According to r2SCAN, Si3N4 in P63/m (β-Si3N4-type structure, in uniaxial strain normal to (0001), lateral lattice held) has a separation of the silicon–nitrogen neighbours most extended by the load at 33% applied tensile strain of 2.123 angstrom and a separation of the silicon–nitrogen neighbours most extended by the load at 36% applied tensile strain of 2.164 angstrom.